First-principles data

Task: estimate the DFT (PBEsol) result for a (112̄0) slab of AlBNP (space group P3m1) (7.9 Å thick) (remark: doubtful: it includes the strain energy of another functional's geometry).
Answer: γ_surf 1.43 J m⁻²

Q: What does revTPSS give for a substitutional indium impurity at the tin site (site 1 of 2) in LiO₆SbSn₂ (space group R3) (substitution level 1/6) (remark: doubtful: it includes the strain energy of another functional's geometry)?
A: The substitutional energy is 0.57 eV.

Q: What does DFT-LDA give for a (0001) slab of Ni3Ti-type Pd₃Ti (11.3 Å thick) (remark: doubtful)?
A: The average DOS within approximately ±0.2 eV of the Fermi level is 0.300 states/eV per atom.

Task: estimate the DFT (PBE) result for a (112̄0) slab of CuS₂Sc (space group P3m1) (9.4 Å thick).
Answer: IP 4.92 eV

Task: estimate the PET-OMat-S (machine-learned potential) result for a substitutional palladium impurity at the copper site in CuGaTe₂ (space group R3m) (substitution level 1/7).
Answer: substitutional energy 0.01 eV

Task: estimate the RPBE result for a (010) slab of CoFe (space group Cmmm) (4.0 Å thick).
Answer: vacuum work function 4.51 eV

Q: What does MACE-MPA-0 (machine-learned potential) give for a substitutional antimony impurity at the germanium site (site 1 of 3) in GeSn (space group P3m1) (substitution level 1/12)?
A: The substitutional energy is 0.12 eV.

Task: estimate the PBE0@PBE result for HfO₂ (space group Pca2₁).
Answer: computed E_gap 7.00 eV
As measured, HfO2 (monoclinic, P21/c) has a band gap of 5.7 eV.

Task: estimate the DFT (PBEsol) result for a (100) slab of N₄O₃Si₃Y₂ (space group P4̄2₁m) (11.5 Å thick).
Answer: IP 4.61 eV

Q: What does r2SCAN meta-GGA give for a substitutional aluminum impurity at the germanium site in GePd₂Pt₂Si₃ (space group Pm) (substitution level 1/4)?
A: The average DOS within approximately ±0.4 eV of the Fermi level is 0.237 states/eV per atom.

Q: What does DFT (PBEsol) give for a neutral missing selenium atom in a sheet of GaSe (supercell of 36 atoms at an in-plane biaxial strain of -0.8%)?
A: The conduction band minimum below the vacuum level is 4.60 eV.

Task: estimate the DFT (PBE) result for NaPSn (space group P6₃mc).
Answer: cell volume per atom 26.2 Å3/atom

Q: What does DFT-LDA give for Al₂GaInO₆ (space group Cm)?
A: The computed largest gap near EF is 2.738 eV and the computed E_gap (HOMO-LUMO) is 2.738 eV.

Task: estimate the DFT (PBEsol) result for Ge₃Si₂Sn (space group Cmc2₁).
Answer: computed E_gap 0.15 eV

Task: estimate the DFT (PBE) result for neutral boron at an interstitial site in GaHf₂Sb₃ (space group P4̄m2) (24-atom simulation cell).
Answer: average DOS within approximately ±0.4 eV of the Fermi level 0.348 states/eV per atom

Q: What does PBE+D3(BJ) give for Se substituting for Cl (next to 4 Br, 4 Cl and 3 La) in La2Cl3Br3 (space group Pm) (8.33% Se)?
A: The computed largest gap near EF is 2.785 eV and the computed E_gap (HOMO-LUMO) is 0.563 eV.